First-principles data

Q: What does PBEsol (partly with r2SCAN force constants) + T-matrix and Boltzmann transport give for a boron interstitial (B(i)) in diamond-cubic germanium [Fd-3m] (+1 charge state, 1 × 10²⁰ defects per cm³, excluding phonon scattering by free carriers) (remark: the same calculation in r2SCAN missed its lab check on dopants that give free carriers; from a small supercell, whose images affect the defect strongly; the host's gap nearly or wholly closes in this functional; the force constants are rough)?
A: The mean phonon-defect scattering rate from the force-constant change alone (0.5 THz) is 0.0091 ns⁻¹, the mean phonon-defect scattering rate from the force-constant change alone (1 THz) is 0.29 ns⁻¹, the mean phonon-defect scattering rate from the force-constant change alone (1.5 THz) is 7.0 ns⁻¹, the mean phonon-defect scattering rate from the force-constant change alone (2 THz) is 45 ns⁻¹, the mean phonon-defect scattering rate from the force-constant change alone (3 THz) is 100 ns⁻¹ and the mean phonon-defect scattering rate from the force-constant change alone (4 THz) is 58 ns⁻¹.

Q: What does r2SCAN with HSE06 band edges give for N on O's site in ferroelectric LiTaO3 [R3c] (in the growth that favours it most, with chemical potentials relative to the elements of -1.03 eV for N and -3.8 eV for O) (remark: not checked against measurements)?
A: The formation energy with Fermi level at valence band top (charge +4) is -5.81 eV, the formation energy with Fermi level at valence band top (charge +3) is -3.54 eV, the formation energy with Fermi level at valence band top (charge +2) is -1.63 eV, the formation energy with Fermi level at valence band top (charge +1) is 0.65 eV, the formation energy with Fermi level at valence band top (charge 0) is 2.63 eV and the formation energy with Fermi level at valence band top (charge -1) is 4.74 eV.

Task: estimate the DFT-r2SCAN result for an O atom (bonded to 1 In, 1 Ga and 1 Zn; 3.83 Å from the defect) at an O vacancy (charge 0; the missing O was bonded to 2 In and 1 Zn; nearest metals In at 1.6 Å, In at 2.3 Å, Ga at 2.8 Å, Zn at 2.9 Å and Ga at 3.4 Å) in amorphous In-Ga-Zn-O (In:Ga:Zn = 3:2:1) (remark: such values missed their lab check; a learned potential made the glass).
Answer: quadrupole coupling C_Q of ¹⁷O -5.07 MHz and field-gradient asymmetry η 0.72

Task: estimate the r2SCAN on r2SCAN+rVV10 geometries result for a surface Al atom (bonded to 3 O, and to C of the adsorbate; 0.6 Å above the adsorbate-free surface's top heavy atom; one of 2 alike) beside reacted AlMe3 (split into CH3Al (on O) and 2 × CH3 (on Al)) on bare α-Al2O3(0001) (coverage 0.73 per nm²) (remark: other products may be lower).
Answer: Bader charge of Al (ground state) 2.43 e and Bader charge of Al (with the core hole, counting its charge) 2.79 e

Q: What does PBEsol on HSE06 geometries give for an oxygen monovacancy (V(O)) in monoclinic hafnium(IV) oxide [P21/c] (charge -1, spin 1/2, on the O site with 4 Hf at a mean 2.20 Å, about C1 symmetry, nucleus: Hf with 7 O at 2.04 to 2.26 Å, 5.75 Å from the atom with the most spin)?
A: The net spin on the atom (in its Voronoi cell) is 0.019 electrons.

Task: estimate the BEEF-vdW on rescaled rev-vdW-DF2 geometries result for F in place of one Si atom 4.2 Å below the Ru/Si-terminated CsCl-type RuSi(110) surface (remark: the same calculation in rev-vdW-DF2 missed its lab check on pure metals).
Answer: substitution energy (F taken from gaseous HF minus ½ H2, Si returned to solid Si) 3.68 eV

Q: What does scalar-relativistic ωB97M-V give for an isolated pair of neutral Ag and Sn atoms (lowest electronic state found, relative to the separate atoms) (remark: not checked against measurements)?
A: The interaction energy (0.8 Å apart) is 656.3 eV, the interaction energy (0.9 Å apart) is 413.2 eV, the interaction energy (1 Å apart) is 267.3 eV, the interaction energy (1.1 Å apart) is 175.4 eV, the interaction energy (1.2 Å apart) is 113.9 eV and the interaction energy (1.3 Å apart) is 72.87 eV.

Task: estimate the scalar-relativistic r2SCAN result for the isolated neutral Ta–Os diatomic system (lowest electronic state found, classical scattering, repulsive part of the potential, Os projectile on a stationary Ta target, lab-frame energy) (remark: not checked against measurements).
Answer: nuclear stopping cross section (at 205 eV) 508 eV Å², nuclear stopping cross section (at 615 eV) 1060 eV Å², nuclear stopping cross section (at 2051 eV) 2180 eV Å² and nuclear stopping cross section (at 6154 eV) 3900 eV Å²

Task: estimate the DFT-HSE06 result for an arsenic interstitial (As(i)) in B-ditantalum pentoxide [C2/c].
Answer: distance from the As atom to its nearest neighbour, O (charge +5) 1.79 Å, distance from the As atom to its nearest neighbour, O (charge +3) 1.82 Å and distance from the As atom to its nearest neighbour, O (charge -1) 2.02 Å

Task: estimate the PBE0-D3(BJ)//ωB97X-D3(BJ) result for LaCl2⁻ formation by electron attachment to gas-phase LaCl2I with loss of a neutral iodine atom (remark: not checked against measurements; includes a large, rough spin-orbit shift).
Answer: thermochemical threshold energy at 0 K 2.72 eV

Task: estimate the PBEsol ΔSCF on r2SCAN+rVV10 geometries result for an O atom (bonded to N) of gaseous nitrous oxide (N2O) (molecule in vacuo).
Answer: core-level O 1s binding energy (from the vacuum level, calibrated to one measured line) 541.82 eV and core-level O 1s binding-energy shift (relative to O bonded to 2 H in gaseous H2O) 1.92 eV

Q: What does B3LYP-D4/C-PCM give for the third transition state in the aqueous cleavage of the Si-O bond of Si(OSiH3)(OH)2-OSiH3 (a cluster model of SiO2) by water (helped by H2PO4⁻) (3 further explicit waters, etchant at 1 mol/L, associative path; at this point: Si-O breaks and H transfer)?
A: The Si-O distance (bond to the leaving group) is 1.869 Å and the magnitude of the imaginary frequency is 557 cm-1.